Simulation summary

r2SCAN+SOC run on AlGaSc in Pmma finished: formation energy = -0.57 eV/atom
r2SCAN meta-GGA run on Au3Na2KAs2 in R-3m finished: formation energy = -0.52 eV/atom